DFT results

HSE06 on r2SCAN geometries predicts that an In atom (neighbours O at 2.11, 2.11, 2.20, 2.21, 2.27 and 2.38 Å; nearest metal In at 3.30 Å; 2.59 Å from the defect) at interstitial H (charge +1; as a hydroxyl; nearest metals In at 2.3 Å, In at 2.6 Å, Zn at 2.6 Å, In at 2.6 Å and In at 2.8 Å) in a-InGaZnO (In:Ga:Zn = 4:1:1) (remark: such values missed their lab check, which had only other elements; a learned potential made the glass) has a quadrupole coupling C_Q of ¹¹⁵In of 118 MHz and a field-gradient asymmetry η of 0.53.
HSE06 on r2SCAN geometries gives an In atom (bonded to 6 O; 2.50 Å from the defect) at interstitial H (charge -1; as a hydroxyl; nearest metals In at 2.4 Å, In at 2.5 Å, Ga at 2.9 Å, Ga at 2.9 Å and In at 3.1 Å) in amorphous In-Ga-Zn oxide (In:Ga:Zn = 4:2:3) (remark: such values missed their lab check, which had only other elements; a learned potential made the glass; it may ionize in a larger cell; metals trap two of the electrons, and in HSE06 such forms are almost never as stable as charge +1; includes a lasting rearrangement of the glass) a quadrupole coupling C_Q of ¹¹⁵In of 190 MHz.